DFT results

| Crystal | System | Method | Remark | Initial-state O 1s binding-energy shift (relative to its element's mean in the defect-free film) [eV] | Initial-state O 1s binding-energy shift (relative to the same atom without the defect) [eV] |
|---|---|---|---|---|---|
| amorphous InGaZnO4 quenched at 3 K/ps | O atom (bonded to 1 In and 3 Zn; 2.63 Å from the defect) at an O vacancy holding two H (charge 0; as two H on metals; the missing O was bonded to 3 Ga; nearest metals Ga at 1.6 Å, Ga at 2.1 Å, Ga at 2.8 Å, Ga at 2.9 Å and Zn at 3.3 Å) | DFT-r2SCAN | not checked against measurements; a learned potential made the glass; includes a lasting rearrangement of the glass; with the core hole its sign may differ | -0.13 | -0.40 |